Computed values

A Nᵢ center in zinc oxide (charge +2, spin 1/2, about Cs symmetry, nucleus: O with 1 N at 1.36 Å and 1 Zn at 2.04 Å, 1.36 Å from the atom with the most spin) was studied in PBEsol on HSE06 geometries (remark: this charge is never the stable one), where its isotropic ¹⁷O hyperfine coupling a equals -7.64 MHz, its axial ¹⁷O hyperfine coupling b (A∥ = a + 2b) equals -25.1 MHz, its quadrupole coupling eQVzz/h of ¹⁷O equals -10.4 MHz and its net spin on the atom (in its Voronoi cell) equals 0.144 electrons. A Sn_{Si} center in α-quartz silica (charge -1, spin 1/2, about C1 symmetry, nucleus: O with 1 Si at 1.59 Å and 1 Sn at 2.07 Å, 2.07 Å from the atom with the most spin) was studied in DD-PBE0 on HSE06 geometries (remark: a lower, rearranged state exists), where its isotropic ¹⁷O hyperfine coupling a equals -124 MHz, its axial ¹⁷O hyperfine coupling b (A∥ = a + 2b) equals -31.7 MHz, its quadrupole coupling eQVzz/h of ¹⁷O equals 3.70 MHz and its net spin on the atom (in its Voronoi cell) equals 0.187 electrons. A Ga_{Hf} center in ordered Hf₀.₅Zr₀.₅O₂ [Pc, No. 7] (polar orthorhombic phase, Hf and Zr in alternate (001) planes, charge -2, spin 1/2, about C1 symmetry, nucleus: O with 1 Ga at 1.99 Å and 2 Zr at 2.01 to 2.13 Å, 1.99 Å from the atom with the most spin) was studied in DD-PBE0 on HSE06 geometries (remark: this charge is never the stable one), where its isotropic ¹⁷O hyperfine coupling a equals -36.8 MHz, its axial ¹⁷O hyperfine coupling b (A∥ = a + 2b) equals -4.85 MHz, its quadrupole coupling eQVzz/h of ¹⁷O equals -2.52 MHz and its net spin on the atom (in its Voronoi cell) equals 0.035 electrons. Within PBEsol on HSE06 geometries, the P_{Si}–O_{N} pair in β-silicon nitride [P6₃/m, No. 176] (charge +1, spin 1/2, on the N site with 3 Si at a mean 1.73 Å, about Cs symmetry, nucleus: O with 2 Si at 1.65 Å, part of the defect, 3.04 Å from the atom with the most spin) (remark: this charge is never the stable one) is found to have an isotropic ¹⁷O hyperfine coupling a of 0.36 MHz, an axial ¹⁷O hyperfine coupling b (A∥ = a + 2b) of -0.14 MHz, a quadrupole coupling eQVzz/h of ¹⁷O of -5.20 MHz and a net spin on the atom (in its Voronoi cell) of 0.000 electrons. A Co_{Hf} center in monoclinic hafnium oxide (charge -2, spin 3/2, about C1 symmetry, nucleus: O with 3 Hf at 2.09 to 2.17 Å and 1 Co at 2.29 Å, 2.29 Å from the atom with the most spin) was studied in DD-PBE0 on HSE06 geometries, where its isotropic ¹⁷O hyperfine coupling a equals -9.05 MHz, its axial ¹⁷O hyperfine coupling b (A∥ = a + 2b) equals -1.86 MHz, its quadrupole coupling eQVzz/h of ¹⁷O equals -0.81 MHz and its net spin on the atom (in its Voronoi cell) equals 0.023 electrons. Within hybrid DFT (HSE06), As on O's site in monoclinic ZrO2 [P21/c] (charge +2, spin 1/2, on the O site with 3 Zr at a mean 2.09 Å, about C1 symmetry, nucleus: O with 4 Zr at 2.14 to 2.31 Å, 2.81 Å from the atom with the most spin) (remark: this charge is never the stable one) is found to have an isotropic ¹⁷O hyperfine coupling a of -18.1 MHz, an axial ¹⁷O hyperfine coupling b (A∥ = a + 2b) of -6.14 MHz, a quadrupole coupling eQVzz/h of ¹⁷O of 0.67 MHz, a field-gradient asymmetry η of 0.88, a net spin on the atom (in its Voronoi cell) of 0.045 electrons and a net s spin on the atom (in its PAW sphere) of 0.002 electrons. A V_{Zr} center in zircon (ZrSiO₄) (charge -3, spin 1/2, about Cs symmetry, nucleus: O with 1 Si at 1.63 Å and 2 Zr at 2.13 to 2.32 Å, 2.86 Å from the atom with the most spin, mean of 2 alike) was studied in PBEsol on HSE06 geometries (remark: this charge is never the stable one; the state is in doubt), where its isotropic ¹⁷O hyperfine coupling a equals -2.55 MHz, its axial ¹⁷O hyperfine coupling b (A∥ = a + 2b) equals -4.47 MHz and its net spin on the atom (in its Voronoi cell) equals 0.026 electrons. Within hybrid DFT (HSE06), Mg on Ga's site next to interstitial H in β-Ga2O3 [C2/m] (charge +1, spin 1/2, on the Ga site with 6 O at a mean 2.00 Å, about C1 symmetry, nucleus: O with 3 Ga at 1.85 to 1.93 Å, 2.77 Å from the atom with the most spin) is found to have an isotropic ¹⁷O hyperfine coupling a of -4.29 MHz, an axial ¹⁷O hyperfine coupling b (A∥ = a + 2b) of -5.48 MHz, a quadrupole coupling eQVzz/h of ¹⁷O of 6.68 MHz, a field-gradient asymmetry η of 0.11, a net spin on the atom (in its Voronoi cell) of 0.028 electrons and a net s spin on the atom (in its PAW sphere) of 0.001 electrons. A V_{Al} center in theta-alumina (charge 0, spin 3/2, on the Al site with 4 O at a mean 1.77 Å, about C2 symmetry, nucleus: O with 3 Al at 1.75 to 1.85 Å, 2.7 Å from the atom with the most spin, mean of 2 alike) was studied in r²SCAN on HSE06 geometries (remark: the ground state is unsure; in a test radical the isotropic part was over 25% off the all-electron value), where its isotropic ¹⁷O hyperfine coupling a equals -2.02 MHz and its axial ¹⁷O hyperfine coupling b (A∥ = a + 2b) equals -1.53 MHz. Within PBEsol on HSE06 geometries, a Fᵢ center in IGZO [P2/m, No. 10] (Ga and Zn ordered in rows, charge +2, spin 3/2, about Cs symmetry, nucleus: O with 2 Ga at 1.82 to 2.10 Å and 2 Zn at 2.14 to 2.17 Å, 2.32 Å from the atom with the most spin) is found to have an isotropic ¹⁷O hyperfine coupling a of -6.33 MHz, an axial ¹⁷O hyperfine coupling b (A∥ = a + 2b) of -15.1 MHz, a quadrupole coupling eQVzz/h of ¹⁷O of -3.16 MHz and a net spin on the atom (in its Voronoi cell) of 0.302 electrons. Within DD-PBE0 on HSE06 geometries, the Oᵢ–Si_{In} pair in bixbyite indium oxide (charge 0, spin 1/2, on the In site with 6 O at a mean 2.19 Å, about C1 symmetry, nucleus: O with 3 In at 2.07 to 2.25 Å and 1 O at 2.09 Å, part of the defect and with the most spin) (remark: this charge is never the stable one) is found to have an isotropic ¹⁷O hyperfine coupling a of -57.3 MHz, an axial ¹⁷O hyperfine coupling b (A∥ = a + 2b) of -110 MHz, a quadrupole coupling eQVzz/h of ¹⁷O of -8.39 MHz and a net spin on the atom (in its Voronoi cell) of 0.681 electrons. Within r²SCAN on HSE06 geometries, an Al_{Ge} center in tetragonal germanium dioxide (charge 0, spin 1/2, about Cs symmetry, nucleus: O with 1 Al at 1.97 Å and 2 Ge at 1.98 to 2.02 Å, with the most spin) (remark: in a test radical the isotropic part was over 25% off the all-electron value) is found to have an isotropic ¹⁷O hyperfine coupling a of -53.4 MHz and an axial ¹⁷O hyperfine coupling b (A∥ = a + 2b) of -69.2 MHz. A V_{O} center in cubic yttrium oxide (charge +1, spin 1/2, about C1 symmetry, nucleus: O with 4 Y at 2.24 to 2.34 Å, 2.31 Å from the atom with the most spin) was studied in hybrid DFT (HSE06), where its isotropic ¹⁷O hyperfine coupling a equals -7.41 MHz, its axial ¹⁷O hyperfine coupling b (A∥ = a + 2b) equals -1.80 MHz, its quadrupole coupling eQVzz/h of ¹⁷O equals -0.97 MHz, its field-gradient asymmetry η equals 0.61, its net spin on the atom (in its Voronoi cell) equals 0.032 electrons and its net s spin on the atom (in its PAW sphere) equals 0.001 electrons.